PBEsol run on Ba2LaTaO6 [R-3, #148], Re at the Ta position, sublattice concentration 1/4 finished: net spin moment of the cell = 2 μB, largest spin moment on one atom = 0.958 μB
PBEsol run on Na2AgSbBr6 [R3], Te substituting for Br (site 1 of 2), 1 in 24 (remark: doubtful) finished: net spin moment of the cell = 0.249 μB, largest spin moment on one atom = 0.085 μB
OFR2 run on ordered Mg0.25Zn0.75S [Pmm2, #25], In at the Mg position, sublattice concentration 1/4 finished: net spin moment of the cell = 0.926 μB, largest spin moment on one atom = 0.264 μB
r2SCAN+D4 run on ordered Ga0.4Al0.6P0.5Sb0.5 [P1, #1], neutral Sb-site vacancy (site 3 of 5), calculated in a cell of 40 atoms (remark: doubtful) finished: net spin moment of the cell = 0.111 μB, largest spin moment on one atom = 0.027 μB
r²SCAN run on Cu2CdSiS4 [Pmn2_1, #31], Co at the Cd position, sublattice concentration 1/4 finished: net spin moment of the cell = 3 μB, largest spin moment on one atom = 2.356 μB
r2SCAN+D3(BJ)-ATM run on wolframite-type magnesium molybdate [P2/c, #13], Bi at the Mo position, sublattice concentration 1/4 finished: net spin moment of the cell = 1 μB, largest spin moment on one atom = 0.307 μB
r²SCAN run on Fr4TeO5 [I4, #79], vanadium at the Te position, sublattice concentration 1/4 finished: net spin moment of the cell = 1 μB
PBEsol run on Hf5ZrCo4 [P4/mmm], Ni substituting for Co (14-fold site), 1 in 16 (remark: doubtful) finished: net spin moment of the cell = 6.074 μB
r2SCAN+D3(BJ) run on B-tantalum pentoxide, Ir at the Ta position, Ir doping level: 12.5% finished: net spin moment of the cell = 2 μB, largest spin moment on one atom = 0.892 μB
r²SCAN run on Li2PbGeCl6 [R3, #146], Ga at the Ge position, sublattice concentration 1/4 finished: net spin moment of the cell = 1 μB, largest spin moment on one atom = 0.361 μB
r2SCAN+rVV10 run on ordered Cs0.5Rb0.5SbS2 [C2, #5], neutral Sb-site vacancy (2-fold site), calculated in a cell of 32 atoms finished: net spin moment of the cell = 1 μB, largest spin moment on one atom = 0.088 μB
PBEsol+SOC run on In2AlAs3 [Pm], Fe substituting for Al (site 1 of 2), 1 in 4 (remark: doubtful: the moment doesn't fit the electron count, so bands are partly filled on this k-mesh) finished: net spin moment of the cell = 4.136 μB, largest spin moment on one atom = 3.203 μB, largest orbital moment on one atom, in size = 0.115 μB
HSE06 run on stannite Cu2CdGeTe4, Sc at the Cd position, sublattice concentration 1/4 (remark: doubtful) finished: net spin moment of the cell = 0.500 μB, largest spin moment on one atom = 0.146 μB
rVV10 run on SrIn2I4 [C2/m, #12], Se at the I position (3-fold site), sublattice concentration 1/20 (remark: doubtful: the moment doesn't fit the electron count, so bands are partly filled on this k-mesh) finished: net spin moment of the cell = 0.750 μB, largest spin moment on one atom = 0.183 μB
r²SCAN run on CsTaP2O8 [C2/m, #12], Si at the P position, sublattice concentration 1/6 finished: net spin moment of the cell = 1 μB, largest spin moment on one atom = 0.693 μB
vdW-DF-cx run on iron oxybromide [P2/c, #13], neutral Br interstitial, calculated in a cell of 24 atoms (remark: doubtful: the cell, or its vacuum, may be too small for this result) finished: net spin moment of the cell = 0.014 μB
r²SCAN run on K2Li2ZrTe4 [C2, #5], Y at the Zr position, sublattice concentration 1/4 (remark: doubtful) finished: net spin moment of the cell = 0.221 μB, largest spin moment on one atom = 0.044 μB
r²SCAN run on Gd3SbO3 [C2/m], Ba substituting for Gd (site 2 of 3), 8.33% Ba (remark: not the ground state; doubtful: the k-mesh, or the interpolation on it, may be too coarse) finished: net spin moment of the cell = 77 μB
r2SCAN+D3(BJ) run on ordered Sr2PCl0.5Br0.5 [P2/m, #10], neutral Li interstitial, calculated in a cell of 32 atoms (remark: doubtful) finished: net spin moment of the cell = 0.250 μB, largest spin moment on one atom = 0.009 μB
r²SCAN run on SrTa4O11 [P6_322, #182], Na at the Ta position (site 1 of 2), sublattice concentration 1/8 finished: net spin moment of the cell = 4 μB, largest spin moment on one atom = 0.537 μB
M05-2X run on HCoOCl [P6_3mc, #186], Fe at the Co position, Fe doping level: 12.5% finished: net spin moment of the cell = 25 μB, largest spin moment on one atom = 3.721 μB
LDA run on TaMoRh3Co3 [P-6m2, #187], neutral H interstitial, calculated in a cell of 24 atoms finished: net spin moment of the cell = 0.002 μB, largest spin moment on one atom = 0.000 μB
LDA run on AsS2 [P2_1, #4], Co at the S position (site 3 of 8), sublattice concentration 1/16 finished: net spin moment of the cell = 1 μB, largest spin moment on one atom = 0.863 μB
r²SCAN run on ordered In0.75Al0.25P0.5As0.5 [C2, #5], neutral Al-on-As antisite, calculated in a cell of 32 atoms (remark: doubtful: the moment doesn't fit the electron count, so bands are partly filled on this k-mesh) finished: net spin moment of the cell = 0.667 μB, largest spin moment on one atom = 0.115 μB
HSE06 run on Al6P2As3Sb [P3m1, #156], Sn at the As position (site 3 of 3), sublattice concentration 1/9 (remark: doubtful) finished: net spin moment of the cell = 0.000 μB, largest spin moment on one atom = 0.075 μB
mTASK run on cobalt antimonate [P-31m, #162], neutral Co-on-Sb antisite, calculated in a cell of 27 atoms (remark: not the ground state) finished: net spin moment of the cell = 15 μB, largest spin moment on one atom = 3.319 μB
HSE06 run on PdCo2NiGe2 [P3m1], Fe substituting for Ni, 1 in 6 (remark: doubtful) finished: net spin moment of the cell = 21.27 μB
PBEsol run on Na2SVO4F3 [P-1, #2], neutral O-site vacancy (site 4 of 4), calculated in a cell of 44 atoms finished: net spin moment of the cell = 8 μB, largest spin moment on one atom = 1.641 μB
HSE06 run on Ta2Rh5Ni [Pbam, #55], Fe at the Ni position, sublattice concentration 1/4 (remark: doubtful) finished: net spin moment of the cell = 8.422 μB
PBEsol+SOC run on CuBS2 [I-42d, #122], Co at the B position, sublattice concentration 1/10 (remark: doubtful: the moment doesn't fit the electron count, so bands are partly filled on this k-mesh) finished: net spin moment of the cell = 2.213 μB, largest spin moment on one atom = 1.684 μB, largest orbital moment on one atom, in size = 0.094 μB
r²SCAN run on KNiRhCl6 [P312, #149], neutral Cl-site vacancy, calculated in a cell of 27 atoms (remark: doubtful: the moment doesn't fit the electron count, so bands are partly filled on this k-mesh) finished: net spin moment of the cell = 5.882 μB, largest spin moment on one atom = 1.566 μB
PBEsol run on tungsten trioxide [P4/nmm, #129], Pt at the W position, sublattice concentration 1/8 (remark: doubtful: the cell isn't fully relaxed) finished: net spin moment of the cell = 1.788 μB, largest spin moment on one atom = 0.443 μB